optB86b-vdW gives a bilayer of WSSe (S-W-Se from the bottom) on MoSSe (S-Mo-Se from the bottom) in AbA AbA stacking (stacking listed bottom to top, anions in uppercase, layers strained to a common in-plane lattice constant) (remark: not checked against measurements; sensitive to the choice of valence shells) an energy difference ΔE with respect to the AbA BcB stacking order of 72.12 meV per unit cell and an interlayer gap Δz between the interfacial atomic planes of 3.718 Å. LDA predicts that a parallel bilayer of H-MoTe2 in AbA AbA stacking (biaxial strain ε = +4%, site order: bottom to top, uppercase = anion) (remark: not checked against measurements) has an energy difference ΔE with respect to the AbA BcB stacking order of 113.08 meV per unit cell and an interlayer gap Δz between the interfacial atomic planes of 4.175 Å. LDA predicts that parallel-stacked bilayer MoS2 at the midpoint of the sliding path from AbA BcB to AbA CaC (biaxial strain ε = -2%, site order: bottom to top, uppercase = anion) (remark: not checked against measurements) has an energy difference ΔE with respect to the AbA BcB stacking order of 17.70 meV per unit cell and an interlayer gap Δz between the interfacial atomic planes of 3.080 Å. r²SCAN+rVV10 predicts that parallel-stacked bilayer MoSe2 at the midpoint of the sliding path from AbA BcB to AbA CaC (stacking order: bottom → top, anions: uppercase) (remark: not checked against measurements) has an energy difference ΔE with respect to the AbA BcB stacking order of 15.13 meV per unit cell and an interlayer gap Δz between the interfacial atomic planes of 3.370 Å. rev-vdW-DF2 predicts that the on-top (AbA AbA) configuration of parallel double-layer WSe2 (biaxial strain ε = +4%, site order: bottom to top, uppercase = anion) (remark: not checked against measurements; sensitive to the choice of valence shells) has an energy difference ΔE with respect to the AbA BcB stacking order of 85.52 meV per unit cell and an interlayer gap Δz between the interfacial atomic planes of 3.793 Å. optB86b-vdW gives a bilayer of H-WSTe (S-W-Te from the bottom) on MoSe2 in AbA AbA stacking (stacking listed bottom to top, anions in uppercase, layers strained to a common in-plane lattice constant) (remark: not checked against measurements; sensitive to the choice of valence shells) an energy difference ΔE with respect to the AbA BcB stacking order of 81.75 meV per unit cell and an interlayer gap Δz between the interfacial atomic planes of 3.698 Å. LDA gives a WSSe/MoSe2 heterobilayer with AbA CaC stacking (WSSe on top, S-W-Se from bottom to top) (stacking listed bottom to top, anions in uppercase, layers strained to a common in-plane lattice constant) (remark: not checked against measurements) an energy difference ΔE with respect to the AbA BcB stacking order of 7.71 meV per unit cell, an interlayer gap Δz between the interfacial atomic planes of 2.996 Å, a dipole potential step (upper vacuum relative to lower vacuum) of 705.8 mV, an interlayer shear mode (SM) frequency for rigid layers of 17.9 1/cm and a layer-breathing mode (LBM) frequency for rigid layers of 29.0 1/cm. optB86b-vdW gives the on-top (AbA AbA) configuration of parallel double-layer WS2 (biaxial strain ε = +4%, site order: bottom to top, uppercase = anion) (remark: not checked against measurements; sensitive to the choice of valence shells) an energy difference ΔE with respect to the AbA BcB stacking order of 76.37 meV per unit cell and an interlayer gap Δz between the interfacial atomic planes of 3.655 Å. r²SCAN+rVV10 predicts that a bilayer of MoSSe (S-Mo-Se from the bottom) on MoSSe (Se-Mo-S from the bottom) midway between AbA BcB and AbA CaC stacking (stacking order: bottom → top, anions: uppercase) (remark: not checked against measurements) has an energy difference ΔE with respect to the AbA BcB stacking order of 15.84 meV per unit cell and an interlayer gap Δz between the interfacial atomic planes of 3.171 Å. HSE06-D3(BJ) on r²SCAN+rVV10 geometries predicts that a bilayer of WSSe (S-W-Se from the bottom) on WSe2 in AbA AbA stacking (stacking listed bottom to top, anions in uppercase, layers strained to a common in-plane lattice constant) (remark: not checked against measurements; sensitive to the layer spacing, which this method didn't relax) has an energy difference ΔE with respect to the AbA BcB stacking order of 142.22 meV per unit cell. r²SCAN+rVV10 predicts that a parallel bilayer of H-WTe2 on H-MoTe2 in AbA CaC stacking (stacking listed bottom to top, anions in uppercase, layers strained to a common in-plane lattice constant) (remark: not checked against measurements) has an energy difference ΔE with respect to the AbA BcB stacking order of -1.98 meV per unit cell, an interlayer gap Δz between the interfacial atomic planes of 3.578 Å, a dipole potential step (upper vacuum relative to lower vacuum) of 86.6 mV, an interlayer shear mode (SM) frequency for rigid layers of 13.7 1/cm, a layer-breathing mode (LBM) frequency for rigid layers of 22.1 1/cm and an interlayer charge transfer (electrons moved from the lower to the upper layer) of -2.53 ×10¹² cm⁻². r²SCAN+rVV10 gives a bilayer of MoSSe (S-Mo-Se from the bottom) on MoSe2 with its upper layer shifted 5/6 of the cell's long diagonal from AbA AbA stacking (sites lettered from the bottom, anions in capitals, strained to a common lattice, AbA BcB is at 1/3) (remark: not checked against measurements) an energy difference ΔE with respect to the AbA BcB stacking order of 49.58 meV per unit cell, an interlayer gap Δz between the interfacial atomic planes of 3.523 Å and a dipole potential step (upper vacuum relative to lower vacuum) of 671.4 mV.